indium gallium zinc oxide (InGaZnO4) [P2/m], W dopant on an In site neighboring a Li dopant on a Zn site (WIn–LiZn), Ga and Zn ordered in rows, charge +2, on the In site with 6 O at 2.15 to 2.21 Å, atom: O with 1 W at 1.84 Å, 1 Li at 2.22 Å and 2 In at 2.29 to 2.42 Å, 1.8 Å from the defect by DFT-r2SCAN → ground-state Bader charge of O -1.14 e, shift in the QTAIM atomic charge of O from its value in the defect-free crystal 0.14 e